DFT results

When RhRu (Pm-3m) is calculated with MACE-MPA-0 (machine-learned potential) (remark: without LO-TO splitting), the highest Γ-point phonon frequency is 137 cm^-1.
When CaPdAlSi2 (I-4m2) is calculated with r2SCAN+rVV10, the mean atomic volume is 17 Å^3/atom.
When Hf2Te3Se (Cm) is calculated with r2SCAN+D3(BJ), the mean atomic volume is 30 Å^3/atom.
When In3Ga2As5 (Imm2) is calculated with PBEsol, the lowest ω_opt(Γ) (< 0 if imaginary) is 46.04 cm^-1, the average lattice thermal conductivity at room temperature is 13.45 W m-1 K-1 and the orientation-averaged phonon thermal conductivity at room temperature for isotopically pure material is 13.49 W m-1 K-1.
When RbCsI2S6 (Pm) is calculated with r2SCAN, the E_form is -0.1 eV atom⁻¹.
When K3Rh3TeSe5 (Cm) is calculated with HSE06, the avg. distance from Se to its 3 NNs is 2.535 Å and the avg. distance from Te to its 3 NNs is 2.617 Å.
We ran HSE12 on IrSiGe (Pmn21) and found that its computed bandgap is 0.0 eV.
When B5Al2P4As3 (R3m) is calculated with PET-OMAD-S (machine-learned potential), the compression modulus is 114 GPa.
When HfZrPtS6 (P3m1) (+2.25% biaxial strain in the (0001) plane, other dimensions held) is calculated with HSE06+D3(BJ), the computed Eg^dir is 1.786 eV, the strain energy is 13.18 meV atom⁻¹ and the mean biaxial stress (tension positive) is 4.498 GPa.
We ran HSE06 on Na2SiSeO6 (R3) and found that its computed bandgap is 5.1 eV.
We ran HSE06 on Cd3Sn3Bi2AsSb3 (Cm) and found that its computed bandgap is 0.0 eV.
When MgZn5CdS7 (Cm) is calculated with r2SCAN+rVV10, the directionally averaged hole effective mass (harmonic mean) is 0.519 m0.